DFT results

DFT-HSE06 predicts that the RbTlCdSe2(010) surface [C2/m, #12] (t_film = 4.4 Å) has a calculated energy band gap of 2.71 eV. vdW-DF2 predicts that substitutional beryllium on the iron site (Be_Fe) (site 1 of 2) in Fe3O4 [Amm2, #38] (1 of 18 replaced) has an electronic DOS in a window of about ±0.4 eV centered on the Fermi energy of 0.603 states/eV per atom, a near-EF spin polarization of 1.21 %, a net magnetic moment of the simulation cell (spin only) of 4.05 Bohr magnetons and a maximum site-projected spin moment of 3.597 Bohr magnetons. vdW-DF3-opt2 gives the Pd3Au3Cu2(100) surface [Immm, #71] (t_film = 7.8 Å) (remark: doubtful: it includes the strain energy of another functional's geometry) a surface formation energy of 1.72 J/m2. DFT-r2SCAN gives substitutional germanium on the cobalt site (Ge_Co) (site 1 of 2) in orthorhombic Co2Si (1 of 16 replaced) an electronic DOS in a window of about ±0.4 eV centered on the Fermi energy of 0.539 states/eV per atom, a near-EF spin polarization of -20.20 %, a net magnetic moment of the simulation cell (spin only) of 9.052 Bohr magnetons and a maximum site-projected spin moment of 1.223 Bohr magnetons. DFT-HSE06 gives the Pb2CdSnTe4(110) surface [P4mm, #99] (t_film = 9.5 Å) an E_vac − E_VBM of 4.41 eV. DFT (LDA) predicts that the HfGe2BiO8(100) surface [I-4m2, #119] (t_film = 3.4 Å) has an electronic DOS in a window of about ±0.2 eV centered on the Fermi energy of 0.232 states/eV per atom. DFT-r2SCAN gives substitutional silver on the magnesium site (Ag_Mg) (4-fold site) in Mg3BN3 [P4/mmm, #123] (1 of 24 replaced) a calculated widest gap in the density of states around EF of 0.734 eV and a calculated energy of the lowest unoccupied state relative to the highest occupied state of 0.000 eV. DFT-PBEsol predicts that the MnPdS2(10-10) surface [R-3m, #166] (t_film = 4.5 Å) has an E_vac − EF of 5.01 eV.